DFT results

With r2SCAN meta-GGA, we obtain for Sr2PdRhO6 [C2/m] a 4d orbital population per Pd atom (occupied states) of 8.4, a palladium 4d band centre (filled states only, Fermi level at zero) of -2.68 eV, a 4d orbital population per Rh atom (occupied states) of 6.6, a rhodium 4d band centre (filled states only, Fermi level at zero) of -4.72 eV, a 2p orbital population per O atom (occupied states) of 5.0 and an oxygen 2p band centre (filled states only, Fermi level at zero) of -3.01 eV.
With r2SCAN meta-GGA, we obtain for Mg2Au8Al [Immm] a 5d orbital population per Au atom (occupied states) of 9.8, a gold 5d band centre (filled states only, Fermi level at zero) of -4.76 eV, a 3p orbital population per Al atom (occupied states) of 2.7 and an aluminum 3p band centre (filled states only, Fermi level at zero) of -4.28 eV.
Calculations on Pb₅MnS₆ [C2/m, No. 12] with r2SCAN+rVV10 yield a 6s orbital population per Pb atom (occupied states) of 1.9, an occupied Pb 6s band center relative to the valence band maximum of -7.17 eV, a 6p orbital population per Pb atom (occupied states) of 1.5, a 3d orbital population per Mn atom (occupied states) of 5.3, an occupied Mn 3d band center relative to the valence band maximum of -2.81 eV and a 3p orbital population per S atom (occupied states) of 4.7.
Calculations on W3Mo3Al2 [R32] with r2SCAN meta-GGA yield a 5d orbital population per W atom (occupied states) of 5.0, a tungsten 5d band centre (filled states only, Fermi level at zero) of -2.87 eV, a 4d orbital population per Mo atom (occupied states) of 5.3, a molybdenum 4d band centre (filled states only, Fermi level at zero) of -2.80 eV, a 3p orbital population per Al atom (occupied states) of 2.3 and an aluminum 3p band centre (filled states only, Fermi level at zero) of -3.54 eV.
With r2SCAN meta-GGA, we obtain for SrCa₂Pd₆PtB₂ [R-3m, No. 166] a 4d orbital population per Pd atom (occupied states) of 9.3, a palladium 4d band centre (filled states only, Fermi level at zero) of -3.56 eV, a 5d orbital population per Pt atom (occupied states) of 9.3, a platinum 5d band centre (filled states only, Fermi level at zero) of -2.66 eV, a 2p orbital population per B atom (occupied states) of 2.4 and a boron 2p band centre (filled states only, Fermi level at zero) of -4.47 eV.
Calculations on Ti12InSn3 [Pmmm] with r2SCAN meta-GGA yield a 5s orbital population per Sn atom (occupied states) of 1.4, a tin 5s band centre (filled states only, Fermi level at zero) of -8.29 eV, a 5p orbital population per Sn atom (occupied states) of 3.4 and a tin 5p band centre (filled states only, Fermi level at zero) of -3.03 eV.
Calculations on Sc3NiRh2In3 [P-62m] with r2SCAN meta-GGA yield a 5s orbital population per In atom (occupied states) of 1.2, an indium 5s band centre (filled states only, Fermi level at zero) of -5.94 eV, a 5p orbital population per In atom (occupied states) of 2.4 and an indium 5p band centre (filled states only, Fermi level at zero) of -2.76 eV.
Calculations on Ti2Pd2GaAl [P-6m2] with r2SCAN meta-GGA yield a 3d orbital population per Ti atom (occupied states) of 2.8, a titanium 3d band centre (filled states only, Fermi level at zero) of -1.83 eV, a 4d orbital population per Pd atom (occupied states) of 9.2, a palladium 4d band centre (filled states only, Fermi level at zero) of -4.01 eV, a 4s orbital population per Ga atom (occupied states) of 1.2 and a gallium 4s band centre (filled states only, Fermi level at zero) of -7.14 eV.
Calculations on Ca2YbCu2O4Cl2 [I4/mmm] with r2SCAN+U yield a 5d orbital population per Yb atom (occupied states) of 1.1, an ytterbium 5d band centre (filled states only, Fermi level at zero) of -4.85 eV, a 4f orbital population per Yb atom (occupied states) of 13.5, an ytterbium 4f band centre (filled states only, Fermi level at zero) of -1.47 eV, a 3d orbital population per Cu atom (occupied states) of 9.4 and a copper 3d band centre (filled states only, Fermi level at zero) of -3.92 eV.
Calculations on Rb₃NiO₂ [P4₂/mnm, No. 136] with r2SCAN+rVV10 yield a 4p orbital population per Rb atom (occupied states) of 5.9, an occupied Rb 4p band center relative to the valence band maximum of -12.53 eV, a 3d orbital population per Ni atom (occupied states) of 8.5, an occupied Ni 3d band center relative to the valence band maximum of -1.96 eV, a 2p orbital population per O atom (occupied states) of 5.2 and an occupied O 2p band center relative to the valence band maximum of -3.44 eV.
With r2SCAN meta-GGA, we obtain for CeCoAl [C2/m, No. 12] a 5d orbital population per Ce atom (occupied states) of 2.7, a cerium 5d band centre (filled states only, Fermi level at zero) of -2.79 eV, a 4f orbital population per Ce atom (occupied states) of 1.1, a cerium 4f band centre (filled states only, Fermi level at zero) of -1.60 eV, a 3d orbital population per Co atom (occupied states) of 7.9 and a cobalt 3d band centre (filled states only, Fermi level at zero) of -2.54 eV.
With r2SCAN meta-GGA, we obtain for Mg₃Pd₄ [R-3, No. 148] a 4d orbital population per Pd atom (occupied states) of 9.6 and a palladium 4d band centre (filled states only, Fermi level at zero) of -3.10 eV.